compound	method	remark	Em of the substitutional Si–Rh vacancy pair along [1-10] [eV]	Em of the substitutional Si–Rh vacancy pair along [33-2] [eV]	barrier to silicon migration by an interstitial or interstitialcy mechanism along [1-10] [eV]	barrier to silicon migration by an interstitial or interstitialcy mechanism along [33-2] [eV]
Si diffusion along the Σ11 (113)[1-10] symmetric tilt grain boundary in fcc Rh	RPBE	the same calculation in r2SCAN missed its lab check	1.11	1.22	2.25	2.34